## ZnInGaO4 [R3m], Ce substitutional on In (CeIn), ordered model, charge +1
HSE06 (partly with r2SCAN force constants) + T-matrix results
remark: not checked against measurements; the defect's scattering is probably a little low; a charged defect's resonance can depend on the cell's size; the real, disordered material conducts heat much less well
lowest phonon resonance frequency (sharp or broad resonance) in the scattering phase shifts: 2.3 THz

## wurtzite GaN [P63mc], interstitial Zn, charge +2
r2SCAN + T-matrix results
remark: not checked against measurements; the defect's scattering is probably a little low; a charged defect's resonance can depend on the cell's size
lowest phonon resonance frequency (sharp or broad resonance) in the scattering phase shifts: 3.1 THz

## BN [F-43m], interstitial F, charge -1
HSE06 (partly with r2SCAN force constants) + T-matrix results
remark: not checked against measurements; the defect's scattering is probably a little low; a charged defect's resonance can depend on the cell's size
lowest phonon resonance frequency (sharp or broad resonance) in the scattering phase shifts: 8.2 THz

## beta-SiC, Cu substitutional on C (CuC), charge +3, Cu relaxed off the site, like an interstitial beside a vacancy
HSE06 (partly with r2SCAN force constants) + T-matrix results
remark: not checked against measurements; the defect's scattering is probably a little low; a charged defect's resonance can depend on the cell's size; from a small supercell, whose images affect the defect strongly
lowest phonon resonance frequency (sharp or broad resonance) in the scattering phase shifts: 3.8 THz

## sapphire (Al2O3), Ge substitutional on Al (GeAl), charge -3, Ge relaxed off the site
PBEsol (partly with r2SCAN force constants) + T-matrix results
remark: not checked against measurements; the defect's scattering is probably a little low; a charged defect's resonance can depend on the cell's size
lowest phonon resonance frequency (sharp or broad resonance) in the scattering phase shifts: 2.7 THz

## AlN, Co interstitial (Co_i), charge +1, 2 unpaired electrons
r2SCAN + T-matrix results
remark: not checked against measurements; the defect's scattering is probably a little low; a charged defect's resonance can depend on the cell's size; leaves out scattering by the defect's spin or reorientation
lowest phonon resonance frequency (sharp or broad resonance) in the scattering phase shifts: 4.4 THz

## rutile SnO2, P substitutional on O (PO), charge +3, P relaxed off the site, like an interstitial beside a vacancy
HSE06 (partly with r2SCAN force constants) + T-matrix results
remark: not checked against measurements; the defect's scattering is probably a little low; a charged defect's resonance can depend on the cell's size
lowest phonon resonance frequency (sharp or broad resonance) in the scattering phase shifts: 2.2 THz

## C [Fd-3m], substitutional F atom (FC), charge +2, 1 unpaired electron
r2SCAN + T-matrix results
remark: not checked against measurements; leaves out scattering by the defect's spin or reorientation
lowest phonon resonance frequency (sharp or broad resonance) in the scattering phase shifts: 8.8 THz

## beta-Ga2O3 [C2/m], Cr on Ga's site, octahedral Ga site, charge +1, 2 unpaired electrons
HSE06 (partly with r2SCAN force constants) + T-matrix results
remark: not checked against measurements; the defect's scattering is probably a little low; a charged defect's resonance can depend on the cell's size; leaves out scattering by the defect's spin or reorientation; the change in the bonds probably reaches beyond the atoms calculated
lowest phonon resonance frequency (sharp or broad resonance) in the scattering phase shifts: 2.7 THz